Simulation summary

Q: What does RPBE//rev-vdW-DF2 give for CH3CH2CH2CH2 surface species on a Ni2Al3(10-11) slab with aluminum termination (remark: the same calculation in rev-vdW-DF2 missed its lab check)?
A: The formation energy (against CH4(g) and H2(g)) is 2.72 eV.

Q: What does r2SCAN give for the point defect Rh_N in dititanium nitride [P42/mnm]?
A: The magnetic moment of Rh is 0 μB, the relaxation volume is 19.5 Å³ and the shortest Rh-Ti distance is 2.24 Å.